Simulation summary

[r2SCAN + SOC] triclinic C13H10O4 (#2): energy separation of the spin-split valence bands = 0.00 meV, valence-band linear Rashba/Dresselhaus spin-splitting coefficient = 0.00 eV Å, spin-orbit-induced spin splitting in the conduction band = 0.00 meV, SOC-induced spin-splitting parameter α (conduction band) = 0.00 eV Å